Cs12Cu11O12 (C2)
functional: HSE06
HSE06 band gap: 2.22 eV

Ba2NiFeO6 (R-3m)
functional: HSE06
HSE06 band gap: 1.91 eV